First-principles data

At the DFT-PBEsol level, Cr2Te3 (R-3) shows a bulk modulus of 50 GPa.